When CdSnO2 (space group P4/nmm) (at 3 GPa) is calculated with GGA-PBE, the N(E) within ~0.2 eV of EF is 0.198 states/eV per atom.